DFT results

With r²SCAN, we obtain for SrMg22Zn6 (space group Fm-3m) a CIELAB lightness of 92, a colour parameter a* of -1, a CIELAB b* of 0.00 and a chroma in the CIE L*a*b* colour space of 1.